Calculated properties

Crystal, System, Theory, Remark, Result
reaction Ru(dmbd)(CO)3(g) + 5/4 CH3OH(g) → Ru(s) + 5/4 dmbd(g) + 3/2 CO2(g) + 5/4 HCHO(g), "dmbd: 2,3-dimethylbutadiene", CCSD(T) with measured sublimation enthalpies, -, ΔHr at 298 K 0.61 eV
sinoite (Si2N2O), "O–H defect pair (O_N–H_i), charge +1, spin 1/2, about C1 symmetry, nucleus: O with 2 Si at 1.61 to 1.62 Å, 2.42 Å from the atom with the most spin", PBEsol on HSE06 geometries, this charge is never the stable one, isotropic part of the ¹⁷O hyperfine tensor -16.6 MHz; b(¹⁷O) in A∥ = a + 2b -3.95 MHz; nuclear quadrupole coupling constant of ¹⁷O -5.01 MHz; Voronoi atomic spin population ρ 0.024 electrons